Computed values

At the BLYP level, a (111)-oriented film of sodium sulfide (≈11-Å-thick layer) shows a calculated band gap of 2.7 eV.

At the DFT-PBEsol level, trigonal C6Ge2PbSi3 (space group P31m) shows a calculated band gap of 1.7 eV.

At the DFT-r2SCAN level, monoclinic C3Ge2PbSi3Sn3 (space group Cm) shows a calculated band gap of 0.0 eV.

According to DFT (LDA), rock-salt silver chloride (001) (13.6 Å thick film) has a calculated band gap of 0.7 eV. When bulk AgCl (Fm-3m) is measured, the band gap is 3.2 eV (298 K).

According to DFT (LDA), orthorhombic As2NbTa (010) (space group Imm2) (3.4 Å thick film) (remark: doubtful: the gap is so narrow that the bands may be crossed or inverted) has a calculated band gap of 0.0 eV.

At the DFT-r2SCAN level, rhombohedral N2Zr3 (0001) (space group R-3c) (5.2 Å thick film) shows a calculated band gap of 0.0 eV.

At the DFT-r2SCAN level, rhombohedral As2In5Sb3 (11-20) (space group R3m) (6.7 Å thick film) shows a calculated band gap of 0.6 eV. Measurements on bulk InAs0.4Sb0.6 (alloy, F-43m) find an optical gap of 0.1 eV (298 K, approximate composition of gap minimum; may be raised by Moss-Burstein shift, optical absorption).

According to HSE06@PBE, a sheet of Sb2Se2Te (space group R3m) (2 layers) has a calculated band gap of 0.6 eV.